Calculated properties

Compound & Symmetry & System & Functional & Remark & Energy of substitution [eV] \\
\hline
SrMg2SnSi & I4mm & Ga substituting for Sn, 1 in 5 & DFT (PBEsol) & - & 0.15 \\
monoclinic Ba$_{2}$TiO$_{4}$ (barium orthotitanate) & P2$_{1}$/c & bismuth substitutional on barium (Bi$_{\mathrm{Ba}}$) (8-fold site), 1-in-8 replacement & DFT (r2SCAN) & - & 5.95 \\
hexagonal TaNb$_{2}$VN$_{4}$ & P$\bar{6}$m2 & tungsten substitutional on vanadium (W$_{\mathrm{V}}$), 1-in-4 replacement & MS-PBEl & doubtful: it includes the strain energy of another functional's geometry & 1.49 \\
Y2Ge & P31m & As substituting for Ge (site 2 of 2), 1 in 9 & hybrid DFT (HSE06) & - & -0.99 \\
orthorhombic Cu$_{2}$CdSiSe$_{4}$ & Pmn2$_{1}$ & tantalum substitutional on cadmium (Ta$_{\mathrm{Cd}}$), 1-in-4 replacement & PET-OMat-S (machine-learned potential) & - & 2.71 \\
NiAs-type aluminum arsenide & P6$_{3}$/mmc & iron substitutional on aluminum (Fe$_{\mathrm{Al}}$), 1-in-18 replacement & MACE-MPA-0 (machine-learned potential) & - & 0.85 \\
tetragonal LiCd$_{2}$AlSe$_{4}$ & I$\bar{4}$ & gallium substitutional on aluminum (Ga$_{\mathrm{Al}}$), 1-in-5 replacement & hybrid DFT (HSE06) & doubtful: it includes the strain energy of another functional's geometry & 0.79 \\
orthorhombic In$_{3}$AlAs$_{2}$Sb$_{2}$ & Pmm2 & silicon substitutional on arsenic (Si$_{\mathrm{As}}$) (next to 4 In), 1-in-8 replacement & DFT (r2SCAN) & - & 1.57 \\
rhombohedral In$_{7}$As$_{4}$Sb$_{3}$ & R3 & phosphorus substitutional on arsenic (P$_{\mathrm{As}}$) (site 2 of 2), 1-in-8 replacement & PET-OMAD-S (machine-learned potential) & - & 0.05 \\
tetragonal Sr$_{4}$As$_{2}$Te & I4$_{1}$/amd & tin substitutional on arsenic (Sn$_{\mathrm{As}}$), 1-in-8 replacement & DFT (r2SCAN) & doubtful & 2.71 \\
tetragonal RuAsO$_{4}$ & I4$_{1}$md & sulfur substitutional on oxygen (S$_{\mathrm{O}}$) (next to 2 As and 1 Ru), 1-in-16 replacement & DFT (r2SCAN) & - & 3.20 \\
tetragonal ScCoIn$_{5}$ & P4/mmm & iron substitutional on cobalt (Fe$_{\mathrm{Co}}$), 1-in-4 replacement & DFT (r2SCAN) & doubtful & 0.46 \\
V2Ir3Al & P4/mmm & Cd substituting for Al, 1 in 4 & hybrid DFT (HSE06) & doubtful & 3.29 \\
tetragonal NaMgSb & P4/nmm & calcium substitutional on magnesium (Ca$_{\mathrm{Mg}}$), 1-in-16 replacement & r2SCAN+SOC & doubtful: it includes the strain energy of another functional's geometry & -0.41 \\
Cr3Si-type triniobium aluminide & - & chromium substitutional on niobium (Cr$_{\mathrm{Nb}}$), 1-in-24 replacement & hybrid DFT (HSE06) & - & 0.18 \\
Ti2AlN & P63/mmc & Ga substituting for Al, 1 in 8 & PET-OMat-S (machine-learned potential) & - & -0.09 \\
CuAl2-type iron distannide & - & niobium substitutional on iron (Nb$_{\mathrm{Fe}}$), 1-in-8 replacement & PET-OMat-S (machine-learned potential) & not the ground state & -0.07 \\
rhombohedral Hf$_{4}$NbC$_{5}$ & R$\bar{3}$m & nitrogen substitutional on carbon (N$_{\mathrm{C}}$) (site 3 of 3), 1-in-20 replacement & hybrid DFT (HSE06) & doubtful: it includes the strain energy of another functional's geometry & -1.31 \\
Nb5Te4 & I4/m & Rh substituting for Nb (12-fold site), 1 in 15 & DFT (r2SCAN) & doubtful: the cells may differ in a second way, such as a distortion that only some of them made, so their differences needn't come from the stated change & -0.74 \\
Ga8P5As3 & P1 & Sb substituting for As (site 3 of 3), 1 in 6 & hybrid DFT (HSE06) & doubtful: it includes the strain energy of another functional's geometry & 0.80 \\
tetragonal Ba$_{2}$V$_{5}$O$_{9}$ & P4/mmm & sulfur substitutional on oxygen (S$_{\mathrm{O}}$) (site 4 of 4), 1-in-18 replacement & DFT (PBEsol) & - & 4.53 \\
orthorhombic HMnNiO$_{3}$ & Cmc2$_{1}$ & gold substitutional on manganese (Au$_{\mathrm{Mn}}$), 1-in-4 replacement & r2SCAN-L & doubtful: it includes the strain energy of another functional's geometry & 4.70 \\
rhombohedral Ti$_{3}$TaC$_{2}$ & R$\bar{3}$m & germanium substitutional on carbon (Ge$_{\mathrm{C}}$) (next to 6 Ti), 1-in-8 replacement & hybrid DFT (HSE06) & - & 3.79 \\
rhombohedral GeBi$_{2}$Te$_{4}$ & R$\bar{3}$m & zirconium substitutional on bismuth (Zr$_{\mathrm{Bi}}$), 1-in-8 replacement & r2SCAN+rVV10 & - & -1.36 \\